We ran r2SCAN on tetragonal VCu2Pd (I4/mmm) and found that its electronic density of states near the Fermi level (within about 0.4 eV) is 0.666 states/eV per atom, its maximum zone-centre phonon frequency ω_max of the modelled cell is 272.9 1/cm and its energy of mixing ΔE_mix (reference states: VCu3 and VPd3, both in space group P4/mmm) is -51.40 meV atom⁻¹.
When Ti3MoCuNi (I4/mmm) is calculated with MS-B86bl, the electronic density of states near the Fermi level (within about 0.4 eV) is 1.063 states/eV per atom.
When monoclinic ZrTiZn10 (C2/m) is calculated with r2SCAN+D3(BJ)-ATM, the electronic density of states near the Fermi level (within about 0.4 eV) is 0.392 states/eV per atom and the energy of mixing ΔE_mix (reference states: TiZn5 and ZrZn5, both in space group Cmmm) is 6.969 meV atom⁻¹.
We ran optPBE-vdW on monoclinic Zr2ZnN (C2/m) and found that its electronic density of states near the Fermi level (within about 0.4 eV) is 0.510 states/eV per atom.
When La2Y3Ta2O12 (C2/m) is calculated with PBEsol (remark: doubtful: a missing or small moment may come from starting with too little spin, or none), the electronic density of states near the Fermi level (within about 0.4 eV) is 0.088 states/eV per atom.
When orthorhombic Sc3Hf2AlRh6 (Immm) (biaxial ε∥ = -1.2%, (010) plane) is calculated with v2-sregTM, the electronic density of states near the Fermi level (within about 0.4 eV) is 0.615 states/eV per atom.
When Sc3Te2S2 (C2/m) is calculated with PBEsol, the electronic density of states near the Fermi level (within about 0.4 eV) is 0.321 states/eV per atom.
We ran HSE06 on tetragonal La3ZnIn2 (P4/mmm) and found that its electronic density of states near the Fermi level (within about 0.4 eV) is 0.637 states/eV per atom.